{"formula": "NbPtS2Se2", "sg": "Pm", "xc": "rVV10", "remark": "without LO-TO splitting", "top zone-centre optical mode [cm^-1]": 335}
{"formula": "Ta-W-Mo compound Ta3WMo", "sg": "C2/m", "xc": "PBEsol", "remark": "without LO-TO splitting", "top zone-centre optical mode [cm^-1]": 232}
{"formula": "Ti-Fe-Ni compound Ti4FeNi", "sg": "Cmmm", "xc": "PBEsol", "remark": "without LO-TO splitting", "top zone-centre optical mode [cm^-1]": 323}
{"formula": "Ba2ScO4", "sg": "I4/mmm", "xc": "PBEsol", "remark": "without LO-TO splitting", "top zone-centre optical mode [cm^-1]": 520}
{"formula": "Fe-Co-Pt-Ni compound Fe3CoPtNi", "sg": "P4mm", "xc": "PET-OMat-S (machine-learned potential)", "remark": "without LO-TO splitting", "top zone-centre optical mode [cm^-1]": 257}
{"formula": "Mg-Ir-Zn compound Mg2Ir3Zn6", "sg": "C2/m", "xc": "PET-OMAD-S (machine-learned potential)", "remark": "without LO-TO splitting", "top zone-centre optical mode [cm^-1]": 317}
{"formula": "Nb-Au-Zn compound NbAu2Zn3", "sg": "P4/mmm", "xc": "PBEsol", "remark": "without LO-TO splitting", "top zone-centre optical mode [cm^-1]": 217}
{"formula": "La-Zn-In compound La3ZnIn2", "sg": "P-3m1", "xc": "PBEsol", "remark": "without LO-TO splitting", "top zone-centre optical mode [cm^-1]": 136}